Simulation summary

Crystal & Space group & System & Functional & Work function [eV] \\
\hline
Nb11Mo & Cmmm & (010) surface, 20.8 Å film & HSE03 & 4.63 \\